First-principles data

formula & space group & system & method & remark & result & measured \\
\hline
amorphous In-Ga-Zn oxide (In:Ga:Zn = 2:1:2) & - & O atom (bonded to 2 In and 1 Zn; to 2 In, 1 Ga and 1 Zn without the defect; 3.72 Å from the defect) at interstitial H (charge -1; as a hydroxyl; nearest metals In at 2.6 Å, In at 2.6 Å, Zn at 2.7 Å, Zn at 2.8 Å and Zn at 3.0 Å) & HSE06 on r²SCAN geometries & such values missed their lab check; a learned potential made the glass; it may ionize in a larger cell; metals trap two of the electrons, and in HSE06 such forms are almost never as stable as charge +1; includes a lasting rearrangement of the glass & oxygen-17 quadrupolar coupling C_Q 5.01 MHz & - \\
1T-TiTe2 & P-3m1 & - & r2SCAN meta-GGA & without dispersion, so weakly bound layers or chains may lie too far apart; the lattice has imaginary phonons at 295 K in one or more functionals & cell parameter a 3.801 angstrom; length of lattice vector c 6.904 angstrom & a = 3.8 Å (CdI2 type) \\
Al(CH$_{3}$)Cl$_{2}$/Ru(0001) adsorption system & - & - & detailed balance with unit sticking on r²SCAN+rVV10//rev-vdW-DF2 & the same calculation in rev-vdW-DF2 missed its lab check on binding energies; a bond is so stretched that an adsorbate may be little more than its pieces; some starts fell apart, so it may be short-lived & log10 of the thermal desorption rate constant k$_{des}$ in s⁻¹ at 200 °C -12.4; log10 of the thermal desorption rate constant k$_{des}$ in s⁻¹ at 300 °C -7.4; log10 of the thermal desorption rate constant k$_{des}$ in s⁻¹ at 400 °C -3.8 & - \\
hydroxylated α-Al2O3(0001), with 15.3 bridging OH per nm² & - & band of the bend of OH bonded to two Al (the highest in wavenumber of 3 such; 5 modes per cell) at the reacting site before the step O-H* + MoF6 → O-MoF5* + HF, 1.4 nm² cell & GGA-PBEsol & not checked against measurements; rough, from few k-points & IR intensity per cell summed over both in-plane directions 480 km/mol & - \\
aqueous conversion of [Cd(HO2)(H2O)5]⁺ (octahedral, singlet, ligand bound by 1 O, protonated at O) to [Cd(HO2)(H2O)4]⁺ (trigonal bipyramidal, singlet, ligand bound by 1 O, protonated at O) & - & balanced by liquid water; ligand, in any protonation state: peroxide & ωB97M-V/SMD//B3LYP-D4 with no outer waters & not checked against measurements; a structure keeps a stray imaginary mode & standard Gibbs energy change at 25 °C 6.3 kJ/mol & - \\
zinc-blende SiGe & - & interstitial boron atom (B$_\text{i}$), atomically ordered alloy, net magnetization 1 μB/cell (q = 0), 0 μB/cell (q = -1), metastable structure at q = -1 & HSE06 hybrid DFT & one charge is never the lowest (negative U) & generalised configuration coordinate offset ΔQ between the 0 and -1 charge states 4.03 amu^½ Å; maximum ionic displacement between the 0 and -1 charge states 0.44 angstrom & - \\
bare tetragonal W2N(001), of the β-Mo2N type & - & H2 adsorbed, supercell area 1.46 nm², p$_{gas}$ = 10 Pa & transition-state theory on r²SCAN+rVV10 & not checked against measurements; the adsorbed molecule has a nearly broken bond; the slab has a lower form & common logarithm of the fraction of sites occupied by the intact molecule at equilibrium at 250 °C, disregarding reactions -2.9 & - \\
amorphous InGaZnO_x (In/Ga/Zn molar ratio 2/1/1) & - & O atom (bonded to 2 In and 1 Ga; 3.16 Å from the defect) at an O vacancy (charge 0; the missing O was bonded to 1 In, 1 Ga and 1 Zn; nearest metals Ga at 1.5 Å, In at 1.7 Å, Zn at 2.0 Å, Ga at 3.1 Å and Zn at 3.5 Å) & r2SCAN meta-GGA & not checked against measurements; a learned potential made the glass; with the core hole its sign may differ & initial-state O 1s binding energy relative to the average for oxygen in the defect-free film -0.10 eV; O 1s binding energy shift in the initial-state approximation, relative to the same atom without the defect 0.07 eV & - \\
the gas-phase dissociative electron attachment e⁻ + CHFClBr → CFClBr + H⁻ & - & - & PBE0-D3(BJ)//ωB97X-D3(BJ) & not checked against measurements & minimum energy thermochemically required for the reaction at 0 K 3.34 eV & - \\
gas-phase ion-pair formation e⁻ + Si(SiMe3)Cl3 → SiCl3⁻ + SiMe3⁺ + e⁻ & - & - & r²SCAN-D4//ωB97X-D3(BJ) & not checked against measurements & minimum energy thermochemically required for the reaction at 0 K 6.90 eV & - \\
bare CoSi2(111), ending in a Si-Co-Si trilayer & - & C atom (in C4H10AlO; bonded to 3 H and C; one of 2 alike) of reacted AlMe2(OiPr) (split into C4H10AlO (on Co and Si) and CH3 (on Si)), coverage 0.91 per nm² & r²SCAN ΔSCF on r²SCAN+rVV10 geometries & not checked against measurements; other products may be lower; the hole is probably overscreened in this small cell & core-level C 1s binding-energy shift (relative to C bonded to 3 H and C in gaseous AlMe2(OiPr), after adding the adsorbate-free surface's work function) 0.16 eV; final-state (screening) part of the C 1s shift (relative to C bonded to 3 H and C in gaseous AlMe2(OiPr), after adding the adsorbate-free surface's work function) -1.54 eV & - \\
silanol-terminated SiO$_{2}$(101) in the α-cristobalite structure, α$_{OH}$ = 4.9 OH/nm² (single silanols only) & - & reaction O-Sn(NMe2)3* + NH2 → O-Sn(NMe2)2(NMeCH2)* + NH3 (hydrogen abstraction by a radical; following O-H* + Sn(NMe2)4 → O-Sn(NMe2)3* + HNMe2; the grafted Sn is bonded to one O of the surface), 1.63 nm² slab cell & transition-state theory on r²SCAN+rVV10 & not checked against measurements; a lower path may exist; depends on whether the radical takes a hydrogen bond & log10 of the reaction rate per free site in s⁻¹ from the gas at 1 Torr and 100 °C 4.8; log10 of the reaction rate per free site in s⁻¹ from the gas at 1 Torr and 200 °C 4.4; log10 of the reaction rate per free site in s⁻¹ from the gas at 1 Torr and 300 °C 4.2; log10 of the reaction rate per free site in s⁻¹ from the gas at 1 Torr and 400 °C 4.1 & - \\
c-BAs & - & substitutional silicon impurity at the boron site (Si$_\text{B}$), defects of charge +1, ignoring scattering from mobile carriers & PBEsol (partly with r²SCAN force constants) + T-matrix and Boltzmann transport & the same calculation in r2SCAN missed its lab check on dopants that give free carriers & critical defect concentration for a 10% drop in κ$_{L}$ at 300 K 1.3e+18 cm^-3; critical defect concentration for a 50% drop in κ$_{L}$ at 300 K 1.6e+19 cm^-3 & - \\
intermediate in the aqueous cleavage of the Si-N bond of Si(OH)3-NH2 (a cluster model of silicon nitride) by H3PO4 & - & 1 further explicit water, etchant at 1 mol/L, associative path; at this point: adduct & ωB97M-V/SMD//B3LYP-D4 & - & WBI of the Si–N bond to the leaving group 0.43; IAO partial charge of the central Si 1.86 e; partial charge on the leaving nitrogen from intrinsic atomic orbital analysis -0.77 e & - \\
a-InGaZnO$_{4}$ & - & In atom (with a share of the trapped electrons; neighbours O at 2.09, 2.13, 2.18 and 2.42 Å; nearest metal Zn at 2.67 Å; 1.81 Å from the defect) at an O vacancy (charge 0; the missing O was bonded to 2 In, 1 Ga and 1 Zn; nearest metals In at 1.8 Å, Zn at 1.9 Å, Ga at 2.2 Å, In at 2.7 Å and Zn at 3.2 Å) & HSE06 on r²SCAN geometries & such values missed their lab check, which had only other elements; a learned potential made the glass & nuclear quadrupole interaction constant C_Q(¹¹⁵In) -275 MHz; asymmetry parameter η of the electric field gradient tensor 0.27 & - \\
W(C$_{6}$H$_{6}$)$_{2}$ in the solid state & - & molecular crystal, space group Pa-3, 4 formula units per primitive cell, hypothetical packing copied from the Cr analogue & rev-vdW-DF2 & this method missed its lab check on differences between like compounds; the crystal wasn't fully relaxed; this functional's sublimation energies depend on the pseudopotentials & vibrationless sublimation energy Δ$_{sub}$E at 0 K 101.2 kJ/mol; heat of sublimation at 298 K 96.3 kJ/mol; negative of the intermolecular lattice energy 102.4 kJ/mol; conformational energy change from the in-crystal to the relaxed gas-phase geometry -1.2 kJ/mol & - \\
thermal ALD of Rh on Rh(111) from Rh(MeCp)(chd), then NH3, then H2 & - & doses: 10 Pa for 2 s then 100 Pa for 10 s then 100 Pa for 10 s, with 5 s purges, chd: 1,3-cyclohexadiene & a mean-field microkinetic model on r²SCAN+rVV10//rev-vdW-DF2 (worse than guessing on published processes) & this model missed its lab check; the model has no sink for the precursor's carbon, so any that stays limits growth; the slab's lower magnetic state isn't used; no growth of Rh, with solid C favoured; that may be false, as this functional puts deposition too far uphill & net growth per cycle of rhodium at a deposition temperature of 200 °C 0.00 atoms/nm² & - \\
electron ionization of gaseous BF(NH$_{2}$) with neutral loss of BF to leave NH$_{2}$⁺ and 2 free electrons & - & - & CCSD(T)//ωB97X-D3(BJ) & not checked against measurements & minimum energy thermochemically required for the reaction at 0 K 14.34 eV & - \\
AlSb & F-43m, no. 216 & perfect 0° (screw) dislocation, Burgers vector 1/2⟨110⟩, line along ⟨110⟩, core structure: glide set, reconstructed with a double period, dipole array with cores 21 Å apart & dielectric-dependent r²SCAN hybrid on r²SCAN geometries & the same calculation in r2SCAN missed its lab check; the lowest core is split in two, so its energy depends on the cell & excess core energy per unit length over the most stable r2SCAN core structure 0.042 eV/Å & - \\
rutile GeO$_{2}$ & - & substitutional chlorine impurity at the oxygen site (Cl$_\text{O}$) & HSE06 + a hydrogenic model with r²SCAN's band mass & the host's gap may be too narrow; this method missed its lab check & charge-state transition level (0/+1) referenced to the VBM 3.78 eV; charge-state transition level (0/+1) under the CBM 0.02 eV & - \\
Si$_{4}$O$_{5}$N$_{2}$ (amorphous) & - & one NO molecule, at one cell's bottleneck, in a ring of 6 Si, 1 N and 5 O atoms, centred 1.97 Å from the nearest atom of the undisturbed glass, closest contact N to O 2.33 Å, at the transition state & r²SCAN+rVV10 & a learned potential made the glass; the search can miss sites where the gas takes an electron or reacts & rigid-host harmonic ω$_{max}$ of the guest 1890 cm-1; 2nd highest harmonic vibrational wavenumber of the guest in the rigid glass 370 cm-1; guest harm. vib. freq. (3rd highest, glass fixed) 300 cm-1; ω$_{harm}$ of the guest (4th highest mode, fixed host) 270 cm-1; ω$_{harm}$ of the guest (5th highest mode, fixed host) 190 cm-1 & - \\
alpha-AlF3 & R-3c & Cr on Al's site & DD-RSH-CAM & this method missed its lab check & lowest stable net charge -1 e & - \\
amorphous InGaZnO_x (In/Ga/Zn molar ratio 1/3/6) & - & In atom (bonded to 5 O; 3.35 Å from the defect) at an O vacancy holding one H (charge -1; as H on metal; the missing O was bonded to 1 In, 1 Ga and 1 Zn; nearest metals Ga at 2.1 Å, Zn at 2.3 Å, Zn at 3.1 Å, In at 3.4 Å and Zn at 3.5 Å) & r2SCAN meta-GGA & not checked against measurements; a learned potential made the glass; it may ionize in a larger cell; metals trap two of the electrons, and in HSE06 such forms are almost never as stable as charge +1; without the cell's charged background, about 0.2 eV higher per unit of positive charge; with the core hole its sign may differ & initial-state In 1s binding energy relative to the average for indium in the defect-free film -0.27 eV; In 1s binding energy shift in the initial-state approximation, relative to the same atom without the defect -0.05 eV & - \\
vacuum-separated HfO$_{2}$ (100) slab containing 6 cation planes and constructed from the antipolar orthorhombic structure (space group Pbca) & - & indexed with a = 10.0 Å, b = 5.2 Å, c = 5.0 Å, clean slab biaxially strained by -1.5% & PBEsol on r²SCAN+rVV10 geometries & not checked against measurements & surface energy per unit area (mean of both faces, relative to the equally strained crystal) 2.06 J/m^2; relative energy (unstrained monoclinic P21/c bulk taken as zero) 611.3 meV per cation; relative energy of the identically strained bulk counterpart (unstrained monoclinic P21/c bulk taken as zero) 63.6 meV per cation; magnitude of the vacuum-level offset between the two faces 0.36 eV & - \\